Calculated properties

Formula  Space group  System  Method  sum of Se atomic spin populations [electrons]  sum of Si atomic spin populations [electrons]
diamond cubic Si  Fd-3m  Se on Si's site next to a vacancy of Si, charge +1, spin 1/2, about Cs symmetry  DD-PBE0 on HSE06 geometries  0.01  0.99